formula; case; functional; remark; Bader atomic charge q(C) in the electronic ground state [e]; Bader atomic charge q(C) in the core-hole final state, hole charge counted [e]; ΔN_Bader of the adsorbate (core-hole state minus ground state, overestimates charge transfer); max–min spread in initial-state C 1s chemical shifts among like atoms [eV]
a-SiO2 functionalized with OH at 4.1 groups/nm²; "C atom (in a molecule with no bond to the surface; bonded to 3 F and C; one of 2 alike) of intact adsorbed hexafluoroacetylacetone (enol), at a coverage of 0.69/nm²"; r2SCAN on r2SCAN+rVV10 geometries; "one small patch, and a learned potential made the glass; the surface is metastable, as it has a lower form"; 1.91; 0.89; 0.04; 0.22